Computed values

Ga4Au3Ag3Ca2 in Imm2 by PBEsol -> DOS near E_F (about ±0.4 eV) 0.342 states/eV per atom, polycrystalline shear modulus in the Voigt-Reuss-Hill approximation 35.15 GPa, Hill-averaged Young's modulus 93.06 GPa, maximum phonon frequency at Γ (simulation cell) 232.0 cm^-1, E_mix (ref. CaAg3Ga2 and CaAu3Ga2, both Cmmm) -19.89 meV/atom, ν (Hill average) 0.324
AlMo6Ge in Pm-3 by sX-LDA -> DOS near E_F (about ±0.4 eV) 0.446 states/eV per atom
In2WAsO8 in Cmmm by HSE06 -> DOS near E_F (about ±0.4 eV) 0.103 states/eV per atom
Nb2W2Te5Se3 in Pm by rVV10 -> DOS near E_F (about ±0.4 eV) 0.495 states/eV per atom
Zr3Ta6BC2 in C2/m by vdW-DF-cx -> DOS near E_F (about ±0.4 eV) 0.590 states/eV per atom
L10 PdMn, uniaxial [110] strain of -2.25% by LDA -> DOS near E_F (about ±0.4 eV) 0.656 states/eV per atom, largest local magnetic moment (spin contribution) 3.466 μB, E_strained − E_unstrained 4.238 meV/atom, uniaxial normal stress (compression negative) -4.085 GPa [observed: unstrained PdMn (CuAuI type, P4/mmm): ordered moment 4.4 μB (for Mn, 298 K, neutron diffraction)]
Pt10SiGe in P-1 by HSE12 -> DOS near E_F (about ±0.4 eV) 0.517 states/eV per atom
Zr2TeSe in Imma by r²SCAN+D3(BJ) -> DOS near E_F (about ±0.4 eV) 0.548 states/eV per atom, E_mix (ref. ZrSe and ZrTe, both P4/nmm) 28.32 meV/atom
Cu2Rh2ScHfSi4 in C222 by AM05 -> DOS near E_F (about ±0.4 eV) 0.517 states/eV per atom, E_mix (ref. ScRhCuSi2 and HfRhCuSi2, both I-4m2) 2.487 meV/atom
AlGa2N2As in P3m1 by HSE06 -> DOS near E_F (about ±0.4 eV) 0.078 states/eV per atom
Rh3CoO8 in R-3m by rVV10 -> DOS near E_F (about ±0.4 eV) 0.864 states/eV per atom, spin polarization around the Fermi energy -14.38 %, largest local magnetic moment (spin contribution) 0.559 μB
Mo2Ti2S5Se3 in P3m1, shear strain of +3.38% between the [11-20] and [1-100] directions by BEEF-vdW -> DOS near E_F (about ±0.4 eV) 0.276 states/eV per atom